First-principles data

Compound	Method	Energy referenced to the starting point [eV]
Si: the Si(001) surface with 1 As, 1 Si and 2 H added, structure c3c0b3	PBEsol	-0.45
defect complex formed by inserting 1 Mg and 1 O into monoclinic HfO$_2$ (+2 charge state, configuration 762896)	PBEsol	0.23
SiO2: α-quartz with 1 N and 1 O added, structure 7f287e	PBEsol	-0.73
Al2O3: α-Al2O3 with 1 Hf, 2 O and 1 H added, and 1 Al removed, in charge state +2, structure e2da2d	PBEsol	-1.22
SiC: 4H-SiC with 1 N added, and 1 C and 1 Si removed, in charge state −1, structure 581ffb	PBEsol	1.76
ZrO2: monoclinic ZrO2 with 1 N, 1 Ti and 1 H added, and 1 Zr removed, in charge state −2, structure 86ade6	PBEsol	-2.29